Task: estimate the r²SCAN+rVV10//rev-vdW-DF2 result for *MoF6 + *H → *MoF5 + *HF over Mo/N-terminated β-phase Mo2N(001) (remark: the same calculation in rev-vdW-DF2 missed its lab check; may include the slab's own magnetism; the saddle has no imaginary mode on a rigid slab; a lower path, on which other bonds change too, may exist).
Answer: activation barrier from the separately adsorbed reactants 1.42 eV

Task: estimate the r2SCAN result for the Σ35 (513)[11-2] symmetric tilt grain boundary in fcc Ag.
Answer: shortest Ag-Ag distance 2.70 Å

Task: estimate the ωB97M-V//ωB97X-D3(BJ) result for the gas-phase dissociation SiF3(OSiMe3)⁺ → SiF3⁺ + OSiMe3 (remark: not checked against measurements).
Answer: dissociation energy at 0 K 5.54 eV

Task: estimate the r²SCAN+rVV10 result for wurtzite-phase ZnO (biaxially strained (+1%) (0001) film, coherent polarization reversal through the layered hexagonal phase).
Answer: volume per cation site (at the transition state) 21.83 Å³, c/a ratio (at the transition state) 1.458 and theoretical band gap (at the transition state) 1.44 eV

Task: estimate the HSE06 result for P incorporated on the Al sublattice in w-AlN (ground-state configuration in each charge state) (remark: not checked against measurements).
Answer: change in formation energy at a hydrostatic volume change of -1.5% (charge +2, Fermi level at the valence band top) -85 meV, change in formation energy at a hydrostatic volume change of +1.5% (charge +2, Fermi level at the valence band top) 83 meV, change in formation energy at -2% biaxial strain in the (001) plane (charge +2, Fermi level at the valence band top) -543 meV, change in formation energy at +2% biaxial strain in the (001) plane (charge +2, Fermi level at the valence band top) 538 meV, change in formation energy at -1% strain under uniaxial stress along [100] in the most favourable orientation (charge +2, Fermi level at the valence band top) -104 meV and change in formation energy at +1% strain under uniaxial stress along [100] in the most favourable orientation (charge +2, Fermi level at the valence band top) 101 meV

Task: estimate the transition-state theory on r²SCAN+rVV10 result for the reaction HfCp(NMe2)3 → Hf(C5H5)(NMe2)2* + NMe2* (HfCp(NMe2)3 = (cyclopentadienyl)tris(dimethylamido)hafnium) at a full inhibitor layer of methanethiol (bound by MeSH → CH3S* + ½ H2; 6.3 per nm²), less one molecule per cell, on clean Ru(0001) (A = 1.57 nm², P = 10 Pa) (remark: not checked against measurements; the inhibitors move aside, over an unknown barrier; the product can fall back, so it assumes a further step that takes 1 s; with estimated vibrations).
Answer: log10 of the net rate per site in s⁻¹, ignoring competing reactions (150 °C) -33.8, log10 of the net rate per site in s⁻¹, ignoring competing reactions (250 °C) -31.2 and log10 of the net rate per site in s⁻¹, ignoring competing reactions (350 °C) -29.5

Task: estimate the HSE06 result for O interstitial in an amorphous In-Zn mixed oxide (In:Zn = 1:3 by moles of metal) (at a site where it rests at charge 0 as a peroxide ion, with O bonded to Zn at 2.06 Å, Zn at 2.06 Å, In at 2.40 Å, and O bonded to Zn at 1.96 Å, Zn at 2.16 Å, Zn at 2.24 Å) (remark: a learned potential made the glass; not checked against measurements, and a related check on crystals missed; the RPA puts such levels lower in energy; one site in one model; includes a lasting rearrangement of the glass).
Answer: transition level below conduction band (0/-2) 0.66 eV

Q: What does r²SCAN-D4//ωB97X-D3(BJ) give for the electron-induced dipolar dissociation of gaseous ReCl4 into Cl⁻ and ReCl3⁺ (remark: not checked against measurements)?
A: The thermochemical threshold energy at 0 K is 7.94 eV.

Q: What does rev-vdW-DF2 give for the Nb(N(CH3)2)3 adsorbate on the Si-terminated NbSi2(10-12) slab?
A: The shortest bond from adsorbate Nb to surface Si is 2.54 Å, the shortest bond from adsorbate Nb to surface Nb is 3.22 Å, the shortest bond from adsorbate N to surface Si is 1.82 Å, the longest Nb-N bond length within the adsorbate is 2.58 Å and the longest C-N bond length within the adsorbate is 1.48 Å.

Task: estimate the r²SCAN ΔSCF on r²SCAN+rVV10 geometries result for an N atom (bonded to 2 C and Hf, and to Hf of the surface) of intact adsorbed Hf(NMe2)4 on a-HfO2 functionalized with OH at 6.7 groups/nm² (0.84 nm⁻² coverage) (remark: not checked against measurements; one small patch, and a learned potential made the glass; at best metastable, as a reacted form is lower; a bond of the surface opens).
Answer: core-level N 1s binding-energy shift (relative to N bonded to 2 C and Hf in gaseous Hf(NMe2)4) -0.09 eV, initial-state part of the N 1s shift (relative to N bonded to 2 C and Hf in gaseous Hf(NMe2)4) 0.79 eV and final-state (screening) part of the N 1s shift (relative to N bonded to 2 C and Hf in gaseous Hf(NMe2)4) -0.88 eV

Q: What does PBEsol give for one Zn atom adsorbed on Si(111) with each topmost Si atom capped by a single H (remark: the same calculation in r2SCAN+rVV10 missed its lab check on metal adatoms)?
A: The adsorption energy from the free atom (negative if bound) is -0.082 eV.

Q: What does r²SCAN+rVV10 give for butanethiol adsorbed on amorphous Ta2O5 with 4.7 OH per nm² (1.27 nm² cell) (remark: one patch of a glass that a learned potential made; the slab has a lower form)?
A: The shortest distance from the molecule's S to the surface's Ta is 2.76 Å and the net Bader charge of the adsorbed molecule is 0.12 e.

Task: estimate the scalar-relativistic r²SCAN result for the Sr–Pb pair (neutral atoms, isolated) (state: lowest found, ratio: interaction energy / unscreened nuclear repulsion energy) (remark: not checked against measurements).
Answer: screening function (0.35 Å apart) 0.0824, screening function (0.4 Å apart) 0.0650, screening function (0.45 Å apart) 0.0513, screening function (0.5 Å apart) 0.0407, screening function (0.6 Å apart) 0.0269 and screening function (0.7 Å apart) 0.0185

Task: estimate the harmonic transition-state theory on rev-vdW-DF2 result for the reaction MoF4* → MoF3* + F* on Si-terminated hexagonal MoSi2(10-11) (remark: this method missed its lab check on barriers; the surface itself rearranges).
Answer: log10 of the forward rate constant in s⁻¹ (200 °C) 10.5, log10 of the forward rate constant in s⁻¹ (300 °C) 11.1 and log10 of the forward rate constant in s⁻¹ (400 °C) 11.5

Q: What does HSE06-D3(BJ)//r²SCAN+rVV10 give for the reaction [C2H3O2]* + TiCl4 → Cl* + [C2H3O2]TiCl3 at a full inhibitor layer of acetic acid (bound by AcOH + OH* → C2H3O2* + H2O; 3.4 per nm²), less one molecule per cell, on amorphous SiO2 with 4.1 OH per 100 Å² of surface (1.45 nm² supercell) (remark: not checked against measurements; an unconfirmed saddle; one patch of a glass that a learned potential made; the slab has a lower form)?
A: The transition-state energy (relative to the separated reactants) is 0.64 eV and the activation barrier (from the adsorbed state) is 1.47 eV.

Task: estimate the rev-vdW-DF2//r²SCAN+rVV10 result for OH adsorbed at the bare (111) facet of Cu2O (molecular adsorption, coverage 0.81 nm⁻²) (remark: not checked against measurements; the gap nearly closes, so it's sensitive to the cell and method; distant slab atoms move, so it may depend on the cell's size; the surface is metastable, as it has a lower form).
Answer: adsorption energy (negative if bound) -3.14 eV

Task: estimate the harmonic transition-state theory on r²SCAN+rVV10//rev-vdW-DF2 result for the reaction SiCl* + H* → HCl* + Si* on Ir(111) (remark: the same calculation in rev-vdW-DF2 missed its lab check on barriers).
Answer: log10 of the forward rate constant in s⁻¹ (200 °C, per site at unit coverages) -8.6, log10 of the forward rate constant in s⁻¹ (300 °C, per site at unit coverages) -4.9, log10 of the forward rate constant in s⁻¹ (400 °C, per site at unit coverages) -2.2 and log10 of the backward rate constant in s⁻¹ (300 °C, per site at unit coverages) 10.2

Task: estimate the PBEsol result for Sr-doped zinc-blende ZnO (4.17% of cations replaced) (zero pressure, one Zn46Sr2O48 SQS) (remark: not checked against measurements).
Answer: energy relative to the wurtzite phase 16.5 meV per formula unit

Task: estimate the scalar-relativistic r²SCAN result for the Si–Cl pair (neutral atoms, isolated) (pair energy minus the sum of the isolated-atom energies, lowest state found) (remark: not checked against measurements).
Answer: interaction energy (0.9 Å apart) 101.7 eV, interaction energy (1 Å apart) 68.57 eV, interaction energy (1.1 Å apart) 44.34 eV, interaction energy (1.2 Å apart) 27.05 eV, interaction energy (1.3 Å apart) 15.29 eV and interaction energy (1.4 Å apart) 7.541 eV

Q: What does LAK + Boltzmann transport with a constant mean free path give for LuTe3 (lutetium telluride) in Cmcm (after r2SCAN structural relaxation, unit cell with a < c < b) (remark: not checked against measurements; without dispersion, so weakly bound layers or chains may lie too far apart)?
A: The transverse orbital magnetoresistance Δρ/ρ (averaged over three axes, with field times mean free path at 100 T nm) is 1.8 %, the transverse orbital magnetoresistance Δρ/ρ (averaged over three axes, with field times mean free path at 1000 T nm) is 83 %, the longitudinal orbital magnetoresistance Δρ/ρ (averaged over three axes, with field times mean free path at 100 T nm) is 0.61 % and the longitudinal orbital magnetoresistance Δρ/ρ (averaged over three axes, with field times mean free path at 1000 T nm) is 16 %.

Q: What does r²SCAN on HSE06 geometries give for Fe incorporated on the In sublattice in cubic In2O3 (charge 0, spin 5/2, on the In site with 6 O at a mean 2.19 Å, about C2 symmetry, nucleus: In with 6 O at 2.12 to 2.24 Å, 3.35 Å from the atom with the most spin, mean of 2 alike) (remark: the sign means little, as η is near 1)?
A: The quadrupole coupling eQVzz/h of ¹¹⁵In is -98.5 MHz.

Q: What does r2SCAN give for P_i migration in zircon-type HfSiO4 (path: the lowest for long-range travel along one line, charge -1) (remark: it may have changed its form; not checked against measurements)?
A: The migration barrier at -2% biaxial strain in the (001) plane is 0.882 eV.

Task: estimate the TASK result for near-interfacial V_O defect with one N atom added, a-Al2O3 on a-InGa3Zn2O8 (0.7 Å into the a-Al2O3 from interface 1) (remark: one site in one model; one charge is only metastable; the glass itself may hold the carrier; includes a wider rearrangement of the stack; the same calculation in HSE06 missed its lab check).
Answer: transition level above valence band of amorphous InGa3Zn2O8 (+2/+1) -0.01 eV

Task: estimate the ωB97M-V//ωB97X-D3(BJ) result for gaseous In(AsH3)⁻ (triplet, anion of: (arsine)indium) (remark: the singlet is spin-contaminated, so the true gap is probably about twice this).
Answer: electronic energy of the singlet relative to the triplet 0.11 eV